1. TiNb₃C₂As₂ [P3m1, trigonal], (112̄0) slab, 8.2 Å film: BEEF-vdW density of states within about 0.2 eV of the Fermi level 0.569 states/eV per atom
2. Au4CuGa2 [Pbam], (110) surface, 10.9 Å film: BEEF-vdW density of states within about 0.2 eV of the Fermi level 0.310 states/eV per atom